Calculated properties

Compound; Case; Functional; Remark; Initial-state Ge 2p BE with the defect minus that without it, for one atom 1.5 Å from the defect center [eV]; Initial-state O 1s BE with the defect minus that without it, for one atom 2.2 Å from the defect center [eV]; Initial-state O 1s BE with the defect minus that without it, for one atom 2.5 Å from the defect center [eV]; Initial-state O 1s BE with the defect minus that without it, for one atom 2.7 Å from the defect center [eV]; Initial-state Ge 2p BE with the defect minus that without it, for one atom 3.1 Å from the defect center [eV]; Initial-state Ge 2p BE with the defect minus that without it, for one atom 3.2 Å from the defect center [eV]
GeO2 on Ge(001); "interstitial H (charge -1; 0.1 Å into the amorphous GeO2 from the interface; nearest its centre are H at 0.0 Å, Ge at 1.5 Å and O at 2.2 Å) in a stack"; PBEsol on HSE06 geometries; "atoms' shifts narrowly missed their lab check; one small model of the interface; includes a wider rearrangement of the stack; atoms move off their sites"; -0.58; -1.02; -0.72; -0.29; -0.63; -0.30